When a neutral v_Ta center (site 4 of 5) in monoclinic Zr3Ta5C8 (Cm, No. 8) (48-atom cell) is calculated with DFT (r2SCAN), the electronic density of states near the Fermi level (within about 0.4 eV) is 0.245 states/eV per atom.

We ran hybrid DFT (HSE06) on a neutral Ni vacancy in VNi2Zn (P4/mmm) (32-atom cell) and found that its electronic density of states near the Fermi level (within about 0.4 eV) is 0.461 states/eV per atom.